DFT results

zinc blende GaAs [F-43m, cubic], nickel substituting for gallium, neutral defect with 3 unpaired electrons / DFT-PBEsol (remark: from a small supercell, whose images affect the defect strongly; sensitive to a small gap between the defect's levels) / on-site force constant of Ni (softest direction): 9.1 eV/Å² / on-site force constant of Ni (intermediate direction): 9.4 eV/Å² / on-site force constant of Ni (stiffest direction): 9.4 eV/Å²
α-Ga2O3 [R-3c], Ni on Ga's site, charge -1, 2 unpaired electrons / DFT-HSE06 / on-site force constant of Ni (softest direction): 12.9 eV/Å² / on-site force constant of Ni (intermediate direction): 15.4 eV/Å² / on-site force constant of Ni (stiffest direction): 15.4 eV/Å²